Calculated properties

Task: estimate the r²SCAN result for VZn3 (space group Pm-3m) (under biaxial strain of -4.5% in the (001) plane).
Answer: calculated band gap 0.00 eV

Task: estimate the PET-OMAD-S (machine-learned potential) result for Ga2Al3P4As (space group R3m) (remark: without LO-TO splitting).
Answer: top optical phonon 448 cm⁻¹

Q: What does r²SCAN give for Rb2TaCl6 (space group Fm-3m)?
A: The bulk modulus is 15 GPa.

Q: What does SevenNet-l3i5 (machine-learned potential) give for TiWN2 (space group P-6m2) (under biaxial strain of +2% in the (0001) plane) (remark: doubtful: it relaxed to a cell whose proportions differ from the given one's by over 8%)?
A: The volume is 10.1 Å³ per atom.